First-principles data

At the r²SCAN+rVV10 + harmonic transition-state theory on rescaled r²SCAN geometries and vibrations level, interstitial C (C_{i}) diffusion in RuTi [Pm-3m] (CH4 and H2 partial pressures of 1 bar each, dilute-solution approximation, compound formation neglected) (remark: not checked against measurements) shows a log₁₀ of the permeability Φ (atoms m⁻¹ s⁻¹) at 100 °C of -28.4, a log₁₀ of the permeability Φ (atoms m⁻¹ s⁻¹) at 400 °C of -3.3 and a log₁₀ of the permeability Φ (atoms m⁻¹ s⁻¹) at 800 °C of 8.5.

At the PBEsol + harmonic transition-state theory on rescaled r²SCAN geometries and vibrations level, interstitial P (P_{i}) diffusion in tungsten silicide (WSi2) [I4/mmm] (via kick-out of Si by P, along the fastest direction [001], p(P2) = 1 bar, assuming a dilute solution and no compound formation) (remark: not checked against measurements; reaching this path from the most stable site may cost more) shows a log₁₀ of the permeability Φ (atoms m⁻¹ s⁻¹) at 100 °C of -67.3, a log₁₀ of the permeability Φ (atoms m⁻¹ s⁻¹) at 400 °C of -29.2 and a log₁₀ of the permeability Φ (atoms m⁻¹ s⁻¹) at 800 °C of -11.4.

According to r²SCAN + harmonic transition-state theory, interstitial I (I_{i}) diffusion in cobalt monosilicide (CoSi) [P2_13] (I on the Si sublattice in equilibrium, displaced Si ejected, ambient 1 bar HI plus 1 bar H2, dilute-limit, compound formation neglected) (remark: not checked against measurements; the small cell strains the interstitial, raising its energy; the small cell strains the saddle, raising its energy; one saddle of the network is mostly a move of host atoms, with an assumed prefactor) has a log₁₀ of the permeability Φ (atoms m⁻¹ s⁻¹) at 100 °C of -188.3, a log₁₀ of the permeability Φ (atoms m⁻¹ s⁻¹) at 400 °C of -97.4 and a log₁₀ of the permeability Φ (atoms m⁻¹ s⁻¹) at 800 °C of -55.2.

At the r²SCAN + harmonic transition-state theory level, Br migration by the interstitial mechanism in IrSi [Pnma] (at rest Br takes a site of Si and pushes that atom out, in the fastest direction, along [010], under 1 bar of Br2, as if the solution stayed dilute and no compound formed) (remark: not checked against measurements; the lowest interstitial has a host atom off its site, which may take a high barrier to reach; the small cell strains the interstitial, raising its energy; the small cell strains the saddle, raising its energy) shows a log₁₀ of the permeability Φ (atoms m⁻¹ s⁻¹) at 100 °C of -82.4, a log₁₀ of the permeability Φ (atoms m⁻¹ s⁻¹) at 400 °C of -38.0 and a log₁₀ of the permeability Φ (atoms m⁻¹ s⁻¹) at 800 °C of -17.3.